DFT results

formula	space group	theory	bulk modulus [GPa]
La$_{8}$In$_{6}$AlTl	Fmm2	PET-MAD-S 1.6 (machine-learned potential)	54
HoFe3Cu2	P6/mmm	MACE-MPA-0 (machine-learned potential)	106
Ti$_{2}$N$_{2}$Te	P$\bar{3}$m1	MACE-MPA-0 (machine-learned potential)	102
thallium(I) selenide	P$\bar{3}$m1	WC	23